Computed values

crystal & space group & functional & result \\
\hline
Ca6FeN5 & Pnma & DFT (r2SCAN) & maximum local moment m_max 2.16 μB; magnetisation μ0M 0.00 T; energy advantage of parallel spin alignment over the best alternative arrangement -3 meV per magnetic atom \\
Li2Ti3Pd2AuInAl2 & P3m1 & B3LYP & maximum local moment m_max 1.06 μB; magnetisation μ0M 0.00 T \\
CaMnAlF7 & P2/m & DFT (PBEsol) & maximum local moment m_max 4.05 μB; magnetisation μ0M 0.00 T; energy advantage of parallel spin alignment over the best alternative arrangement -10 meV per magnetic atom \\
Mg7VO8 & Fm-3m & r²SCAN+U & maximum local moment m_max 2.23 μB; magnetisation μ0M 0.00 T; energy advantage of parallel spin alignment over the best alternative arrangement -3 meV per magnetic atom \\